CsNaTh5Sb6 in R3m / r²SCAN+rVV10 / ρ: 7.53 g/cm^3 / cohesion energy: 4.82 eV per atom / density of states at the Fermi level: 0.59 per eV per atom
PbLu2S4 in Pnma, #62 / r2SCAN / atomic volume: 24 Å3/atom
rhombohedral potassium niobate in R3m, #160, (10-10)-oriented surface / r2SCAN / surface formation energy: 0.9 J/m2
Ti2SnO6 in P42/mnm, #136, Va(O)^{0} defect, O-rich conditions / r2SCAN / formation enthalpy: 4.1 eV